Calculated properties

Compound	Case	Method	Remark	Result
α-cristobalite SiO2(101) with 4.9 single silanols per nm²	etch step (*CH2)(*O)2SiF + HF(g) + HF(g) → (*CH2)(*O)SiF2 + *OH + HF(g) (HF breaking the Si-O back bond, with a second HF as the proton's relay; CH2 in place of one of the site's O neighbours), 1.63 nm² cell	HSE06-D3(BJ)//r2SCAN+rVV10 with a ωB97M-V cluster correction	not checked against measurements	coadsorption energy E_coads of both reactant molecules (negative = bound) -1.28 eV; energy of reaction for infinitely separated reactants and products 0.17 eV; ΔE (separated reactants → adsorbed products) -0.33 eV
H-terminated Si0.5Ge0.5(100)-(2×1) surface with one H per dimer atom	etch step (*Si)2(*SiH)GeF + HF(g) + H2O(g) → (*Si)2GeF2 + *SiH2 + H2O(g) (HF breaking the Ge-Si dimer bond, with H2O as the proton's relay), Ge site, starting bonds (Å): F 1.76, Si 2.40, Si 2.41, Si 2.45, cell 1.22 nm²	HSE06-D3(BJ)//r2SCAN+rVV10	not checked against measurements; one random arrangement of the alloy	coadsorption energy of the two molecules before reaction (negative = bound) -0.87 eV; reaction energy at infinite separation of both reactants and products -0.57 eV; ΔE_rxn (separated reactants → adsorbed products, before desorption) -0.84 eV; product desorption energy 0.27 eV
Si(111):H (1 H per top Si)	etch step (*Si)GeHF2 + HF(g) + H2O(g) → *SiH + GeHF3(g) + H2O(g) (HF breaking the last Ge-Si back bond, with H2O as the proton's relay), computational cell spanning 1.15 nm² in the surface plane	HSE06-D3(BJ)//r2SCAN+rVV10 with a ωB97M-V cluster correction	not checked against measurements	coadsorption energy E_coads of both reactant molecules (negative = bound) -0.84 eV; energy of reaction for infinitely separated reactants and products -0.05 eV; ΔE (separated reactants → adsorbed products) -0.45 eV; E_des (both gaseous products together) 0.40 eV
β-Si3N4(0001) with Cl and NH coverages of 6.0 and 6.0 nm⁻²	etch step (*N)2(*NH)SiCl + HF(g) + NH3(g) → (*N)2(*NH)SiF + HCl(g) + NH3(g) (HF replacing Cl, with NH3 as the proton's relay), computational cell spanning 1.50 nm² in the surface plane	r2SCAN+rVV10	not checked against measurements	coadsorption energy E_coads of both reactant molecules (negative = bound) -1.05 eV; energy of reaction for infinitely separated reactants and products -0.63 eV